SevenNet-l3i5 (machine-learned potential) gives ordered In0.5Ga0.5AlO3 (R3, #146) (-2.4% [0001] uniaxial strain) an atomic volume of 10 Å³/atom.
DFT (LDA) gives GeZn5O6 (P3m1, #156) an electron effective mass m* of 0.21 m_0.